Simulation summary

compound & symmetry & theory & calculated band gap [eV] \\
\hline
Li2Pt & P6/mmm & PBE+SOC & 0.00 \\